According to r2SCAN, Au4Zn2AlSn (#166) has a density of states at the Fermi energy including spin-orbit interaction of 0.32 per eV per atom.